Formula & Case & Method & Remark & Arrhenius activation energy of molecular desorption (250 °C) [eV] & Log10 of the rate constant of molecular desorption in s⁻¹ (150 °C) & Log10 of the rate constant of molecular desorption in s⁻¹ (250 °C) & Log10 of the rate constant of molecular desorption in s⁻¹ (350 °C) \\
\hline
amorphous HfO$_2$ surface bearing 6.7 OH groups per nm² & tris(cyclopentadienyl)lanthanum adsorbed on a full inhibitor layer of aniline (bound by aniline + OH* → C6H6N* + H2O; 4.2 per nm²), 1.19 nm² supercell & transition-state theory on HSE06-D3(BJ)//r2SCAN+rVV10 & not checked against measurements; one patch of a glass that a learned potential made; with estimated vibrations & 0.82 & 7.8 & 9.7 & 10.9 \\